First-principles data

An ordered monolayer of the thiol C7H8S (R-SH → RS* + H*, R = benzyl, H* on a surface anion) on clean Cu2O(111) was studied in optB88-vdW on rev-vdW-DF2 geometries (remark: not checked against measurements; a non-stoichiometric surface may be more stable; a small difference, which magnifies errors; at one density or more, the molecules pull a cation off the surface, and may etch it; at one density or more, includes a rearrangement of the surface), where its reaction energy per additional molecule as coverage goes from 3.23 to 4.84 nm⁻² (negative if favourable) equals -2.0 eV.
gaseous Mn(SiH3)(CO)5 was studied in PBE0-D3(BJ), where its permanent dipole moment equals 0.74 D, its E_HOMO equals -7.92 eV, its calculated HOMO/LUMO gap, ΔEH-L equals 6.70 eV, its zero-point correction equals 182.5 kJ mol⁻¹, its standard molar entropy at 298 K equals 500 J/(mol K) and its harmonic frequency of the strongest IR band equals 2117 1/cm.
Within PBE0-D3(BJ)//ωB97X-D3(BJ), gaseous Ta(NtBu)F3 (name: (tert-butylimido)trifluorotantalum) (remark: not checked against measurements) is found to have a vertical ionisation energy (VIE) of 9.56 eV, an ionization energy (adiabatic) of 8.98 eV, an AEA of 0.62 eV and an anion vertical electron detachment energy (VEDE) of 2.06 eV.
single Ir atom on suspended 1H-MoS2 monolayer with a nearest opposite-face pair of S vacancies at 4% biaxial tension was studied in r2SCAN+rVV10 (remark: this method missed its lab check), where its depth of the deepest binding site below the free-atom energy (positive if bound) equals 7.06 eV, its transition-state energy for penetration relative to the free atom equals -6.59 eV, its adsorption energy at the most stable site relative to bulk Ir, negative if more stable than the bulk equals 0.53 eV, its energy at the through-sheet saddle point with respect to bulk iridium equals 1.00 eV, its ΔE_min (ref. adatom on pristine sheet) equals -3.60 eV and its ETS for penetration vs. adatom on the pristine sheet equals -3.13 eV.